Calculated properties

1. Ca6Sr2Si3Ge in Pm, no. 6: PET-OMat-S+D3(BJ) (machine-learned potential) volume 27.9 Å³/atom